First-principles data

m-zirconia, Ge–Ge complex (Ge_Zr–Ge_Zr), charge +1, spin 1/2, about Ci symmetry, nucleus: Zr with 7 O at 2.02 to 2.72 Å, 2.72 Å from the atom with the most spin, mean of 2 alike by HSE06 (remark: the isotropic part lacks core polarization) => ⁹¹Zr anisotropic hyperfine coupling constant b (A∥ = a + 2b) -0.21 MHz